Calculated properties

crystal  space group  system  method  remark  result
LiBe4In4Al5Si6N20  No. 7  -  HSE  -  calculated bandgap 4.50 eV
MnTa7Nb8S8  No. 99  -  vdW-DF3-opt2  the magnetic order is undecided  magnetic moment per atom 0.07 μB/atom
Sb2O3F4  No. 15  -  r²SCAN  -  G 34 GPa; modulus of elasticity 78 GPa
CoNi4Rh6Be4Al  P4/mmm  double counting: fixed, kelvin: 600  PBEsol+DMFT at 600 K with a fixed double counting, paramagnetic  -  DMFT-calculated electronic gap of the paramagnet 0.0 eV; m*/m_DFT from DMFT 2.40; Sommerfeld constant per formula unit calculated within DMFT 124.9 mJ/(mol K²); largest long-lived local moment along one axis in paramagnetic DMFT 1.38 μ_B; max. local √⟨m_z²⟩ (DMFT) 1.78 μ_B